Calculations on cubic W2La2O9 (No. 199) with r²SCAN yield a computed band-gap energy of 3.5 eV.